{"formula": "second intermediate in the aqueous cleavage of the Si-Ge bond of SiH2(GeH3)-GeH3 (a cluster model of SiGe) by water", "case": "3 further explicit waters, in pure water, associative path; at this point: with the bond broken and a new group on the center", "xc": "B3LYP-D4/C-PCM", "Si-Ge distance (bond to the leaving group) [Å]": 4.123, "Si-O distance (new bond) [Å]": 1.678, "angle between the new bond and the bond to the leaving group [degrees]": 48}
{"formula": "second intermediate (Int2) for HF₂⁻ attack on SiH(GeH₃)(SiH₃)-GeH₃ (a cluster representing SiGe) leading to Si–Ge bond rupture in water", "case": "3 further explicit waters, etchant at 1 mol/L, associative path; at this point: with the bond broken and a new group on the center", "xc": "B3LYP-D4/C-PCM", "Si-Ge distance (bond to the leaving group) [Å]": 3.526, "Si-F distance (new bond) [Å]": 1.690, "angle between the new bond and the bond to the leaving group [degrees]": 160}
{"formula": "first intermediate in the aqueous cleavage of the Si-Ge bond of SiH2(OH)-Ge(SiH3)3 (a cluster model of SiGe) by water", "case": "3 further explicit waters, in pure water, associative path; at this point: adduct", "xc": "B3LYP-D4/C-PCM", "Si-Ge distance (bond to the leaving group) [Å]": 2.484}
{"formula": "intermediate in the aqueous oxidation of the Si-Ge bond of SiH(OH)2-GeH3 (a cluster model of SiGe) by HO2⁻", "case": "3 further explicit waters, etchant at 1 mol/L, multistep oxidation; at this point: adduct", "xc": "B3LYP-D4/C-PCM", "Si-Ge distance (bond to the leaving group) [Å]": 2.454}
{"formula": "first intermediate in the aqueous oxidation of the Si-Ge bond of SiH(GeH3)(OH)-GeH3 (a cluster model of SiGe) by peracetic acid", "case": "3 further explicit waters, etchant at 1 mol/L, multistep oxidation; at this point: adduct", "xc": "B3LYP-D4/C-PCM", "Si-Ge distance (bond to the leaving group) [Å]": 2.425}
{"formula": "first intermediate in the aqueous cleavage of the Si-Ge bond of Si(OSiH3)2(GeH3)-GeH3 (a cluster model of SiGe under its native oxide) by HF", "case": "3 further explicit waters, etchant at 1 mol/L, associative path; at this point: adduct", "xc": "B3LYP-D4/C-PCM", "Si-Ge distance (bond to the leaving group) [Å]": 2.406, "Si-F distance (new bond) [Å]": 1.777, "angle between the new bond and the bond to the leaving group [degrees]": 89}
{"formula": "the second intermediate in the aqueous cleavage of the Si-Ge bond of Si(OSiH3)3-GeH3 (a cluster model of SiGe under its native oxide) by HF", "case": "3 further explicit waters, etchant at 1 mol/L, associative path; at this point: with the bond broken and a new group on the center", "xc": "B3LYP-D4/C-PCM", "remark": "a structure keeps a stray imaginary mode", "Si-Ge distance (bond to the leaving group) [Å]": 4.028, "Si-F distance (new bond) [Å]": 1.607, "angle between the new bond and the bond to the leaving group [degrees]": 171}
{"formula": "the second transition state in the aqueous oxidation of the Si-Ge bond of SiH2(OH)-Ge(SiH3)3 (a cluster model of SiGe) by HO2⁻", "case": "3 further explicit waters, etchant at 1 mol/L, multistep oxidation; at this point: Ge-O forms, Si-Ge breaks, O-O breaks and H transfer", "xc": "B3LYP-D4/C-PCM", "Si-Ge distance (bond to the leaving group) [Å]": 2.654, "magnitude of the imaginary frequency [cm-1]": 373}
{"formula": "first transition state in the aqueous oxidation of the Si-Ge bond of SiH(GeH3)F-GeH3 (a cluster model of SiGe) by peracetic acid", "case": "3 further explicit waters, etchant at 1 mol/L, multistep oxidation; at this point: Si-O forms and H transfer", "xc": "B3LYP-D4/C-PCM", "Si-Ge distance (bond to the leaving group) [Å]": 2.402, "magnitude of the imaginary frequency [cm-1]": 276, "Si-O distance (forming bond) [Å]": 2.091, "angle between the forming bond and the bond to the leaving group [degrees]": 82}